Calculated properties

[PET-MAD-S 1.6 (machine-learned potential)] GaAl4As4Sb [R3m]: average volume per atom = 24 Å^3/atom